Calculated properties

1. Ni8Pd2AlGa5 in I4/mmm: GGA-PBEsol mean atomic volume 12.0 Å^3/atom
2. Ta-Os-Ru compound Ta6OsRu in No. 12: optPBE-vdW mean atomic volume 17.1 Å^3/atom
3. Zn2Sn2P2BiSb in No. 1: B1WC mean atomic volume 26.4 Å^3/atom
4. BiInTlLaSe4 in No. 10: GGA-PBEsol mean atomic volume 29.6 Å^3/atom
5. lithium vanadium selenide LiVSe2 in No. 160: HSE06 mean atomic volume 16.5 Å^3/atom
6. Ni-Fe-Pd compound Ni2Fe2Pd3 in No. 8: EAM (force field) mean atomic volume 13.0 Å^3/atom
7. cadmium tin selenide CdSn4Se5 in No. 139: r²SCAN mean atomic volume 26.8 Å^3/atom
8. Y6AsSb5 in No. 12: r²SCAN mean atomic volume 29.0 Å^3/atom
9. HfGe in Fm-3m: PET-MAD-S 1.6 (machine-learned potential) mean atomic volume 19.5 Å^3/atom
10. yttrium monosilicide in No. 11: PET-MAD-S 1.6 (machine-learned potential) mean atomic volume 21.7 Å^3/atom
11. CaLa2Ni4Ga2 in C2/m: PET-OMat-S (machine-learned potential) mean atomic volume 19.5 Å^3/atom
12. yttrium gallium iodide YGaI4 in No. 12: BEEF-vdW mean atomic volume 45.3 Å^3/atom
13. rubidium bismuth sulfide Rb3BiS4 in No. 217: GGA-PBEsol mean atomic volume 31.8 Å^3/atom
14. calcium zinc germanide CaZn3Ge2 in No. 12: GGA-PBEsol mean atomic volume 18.2 Å^3/atom
15. In2AlGa3As4Sb2 in P1: r2SCAN+rVV10 mean atomic volume 26.2 Å^3/atom
16. Zr-Ir-Ga compound Zr4IrGa in No. 97: r²SCAN mean atomic volume 20.1 Å^3/atom